Simulation summary

| Formula | Symmetry | Method | Remark | ΔHf [eV/atom] | measured |
|---|---|---|---|---|---|
| YAlBN3 | P3m1 | DFT-PBE | doubtful: it includes the strain energy of another functional's geometry | -0.85 | - |
| PdMg3 | Pm-3m | LAK | - | -0.32 | - |
| Hf1 Mn1 O6 Sr2 | P4/mmm, No. 123 | DFT-PBEsol | not the ground state | -2.89 | - |
| Pb8 Pd1 Zn1 | C222, No. 21 | PET-OMAD-S (machine-learned potential) | - | -0.03 | - |
| Ba1 Te3 Zr1 | P6_3/mmc, No. 194 | PW91 | doubtful: it includes the strain energy of another functional's geometry | -1.20 | - |
| Ga3 N4 Sb1 | P-43m, No. 215 | PET-OMat-S (machine-learned potential) | - | 0.02 | - |
| Hf1 O8 Sn2 Zr1 | P2, No. 3 | DFT-r2SCAN | - | -2.84 | - |
| Co1 Ge4 Zn1 | I4/mcm, No. 140 | DFT-PBE | - | 0.03 | - |
| C1 Si1 | P-6m2, No. 187 | DFT (LDA) | doubtful: it includes the strain energy of another functional's geometry | 1.00 | C1 Si1 (3C, F-43m): formation enthalpy -62.7 kJ/mol (298 K) |
| MgCdZn2S4 | P3m1 | WC | - | -0.92 | - |
| B6 Gd2 Rh8 Sr1 | Fmmm, No. 69 | PBE+U | - | -0.64 | - |
| Nb5 W3 | Cmm2, No. 35 | PET-OMat-S (machine-learned potential) | - | -0.02 | - |